According to DFT (r2SCAN), Ga2TiO5 (Cmcm, orthorhombic) has an average electron effective mass of 1.53 m_e. At the HSE06+D3 level, C10H8FNO2S (P-1, triclinic) shows a calculated bandgap of 5.17 eV.